DFT results

With HSE06 ΔSCF on r2SCAN+rVV10 geometries, we obtain for a surface Hf atom (bonded to 7 O; 1.5 Å below the adsorbate-free surface's top heavy atom) beside intact adsorbed SF6 on (1̄11)-oriented monoclinic HfO₂ after surface hydroxylation (2.3 × 10¹⁴ terminal and 2.3 × 10¹⁴ bridging OH groups/cm²) (adsorbed at a surface density of 0.76 × 10¹⁴ per cm²) (remark: its lab check passed, but had no case like this; less sure for a transition metal in a compound) a Hf 4f7/2 BE shift from the substrate signal of 0.34 eV.